DFT results

* B1 MgS, (110) facet, half a layer of MgS termination above MgS, from the bulk band edges: r²SCAN E_vac − E_CBM 2.23 eV
* Rb₂PtC₄N₄ (Imma), (101) facet, N termination above Rb, from the bulk band edges: HSE06 E_vac − E_CBM 3.21 eV